DFT results

| crystal | space group | theory | result |
|---|---|---|---|
| La4O4Se2S | Amm2 | DFT-r2SCAN | electronic dielectric constant 6.50; lattice contribution to the static dielectric constant 17.5; refractive index (RI) 2.55; double refraction 0.850; sub-bandgap reflectance 0.191; electronic polarisability 35.2 Å³ per formula unit |
| magnetoplumbite-type strontium hexagallate | - | DFT-HSE06 | electronic dielectric constant 3.71; refractive index (RI) 1.93; double refraction 0.022; sub-bandgap reflectance 0.100; electronic polarisability 37.6 Å³ per formula unit |